Simulation summary

## BaAg2SnS4 [I222], under uniaxial strain of -1.2% in the [010] direction
MACE-MPA-0 (machine-learned potential) results
total energy per atom referenced to zero strain: 0.334 meV atom⁻¹
uniaxial normal stress (compression negative): -0.343 GPa

## K3ScCl6 [R-3], under uniaxial strain of +0.8% in the [0001] direction
MACE-MPA-0 (machine-learned potential) results
total energy per atom referenced to zero strain: 0.109 meV atom⁻¹
uniaxial normal stress (compression negative): 0.137 GPa

## Mg2GeO4 [Imma], +2% strain along the [001] axis, no transverse cell relaxation
rigid-ion Morse (force field) results
total energy per atom referenced to zero strain: 2.356 meV atom⁻¹
uniaxial normal stress (compression negative): 3.470 GPa

## Mg2Zn2STe3 [Pmm2], under uniaxial strain of +2% in the [100] direction
OFR2 results
total energy per atom referenced to zero strain: 1.766 meV atom⁻¹
uniaxial normal stress (compression negative): 0.980 GPa

## Zn3S2Se [R3m], (0001) in-plane biaxial strain of +4.5%, no out-of-plane cell relaxation
PBEsol+U results
total energy per atom referenced to zero strain: 38.14 meV atom⁻¹
half-trace of the in-plane stress tensor (compression negative): 6.429 GPa

## LiSnAs [R-3m], (10-10) plane strained biaxially by -3%
DFT-LDA results
total energy per atom referenced to zero strain: 11.35 meV atom⁻¹
half-trace of the in-plane stress tensor (compression negative): -2.819 GPa

## Sc3As2S [Immm], (100) plane strained biaxially by -3%
DFT (PBEsol) results
total energy per atom referenced to zero strain: 22.73 meV atom⁻¹
half-trace of the in-plane stress tensor (compression negative): -6.720 GPa

## ordered AlAs0.4P0.6 [R3m], (0001) plane strained biaxially by -0.75%
PET-MAD-S 1.6+D3(BJ) (machine-learned potential) results
total energy per atom referenced to zero strain: 1.302 meV atom⁻¹
half-trace of the in-plane stress tensor (compression negative): -1.339 GPa